Within PBE0@PBE, rhombohedral Y2InGaO6 (R3) (P = 8 GPa) is found to have a computed band gap of 5.45 eV.
hexagonal WMoN2 (P-6m2) was studied in PBEsol, where its computed band gap equals 0.00 eV.
Within vdW-DF-cx, FeZnSSe (Cm) (+2.4% biaxial strain in the (001) plane) (remark: doubtful) is found to have a density of states within about 0.4 eV of the Fermi level of 0.720 states/eV per atom.
Within PBE, hexagonal LaIr3Si2 (P6/mmm) (-2% equibiaxial strain in (0001)) (remark: doubtful) is found to have a density of states within about 0.2 eV of the Fermi level of 0.351 states/eV per atom.
Within PBE, an ultrathin sheet of ZrSnTe4 (under an in-plane biaxial strain of -0.8%) is found to have a mean distance to the nearest neighbour of 2.921 Å, a height between the outermost atoms of 3.607 Å, a shortest distance from Te to its first shell of neighbours of 2.911 Å and a longest distance from Te to its first shell of neighbours of 3.052 Å.
Within r2SCAN, tetragonal WMoGeSi3 (P4mm) (+1% equibiaxial strain in (001)) is found to have a volume of 14.0 Å³/atom.
Within PET-OMat-S (machine-learned potential), rhombohedral AlBAsSb (R3m) is found to have a formation energy of 0.29 eV/atom.
Within LDA, an ultrathin sheet of HfTe2I2 (remark: doubtful: it includes the strain energy of another functional's geometry) is found to have a formation energy of -0.80 eV/atom.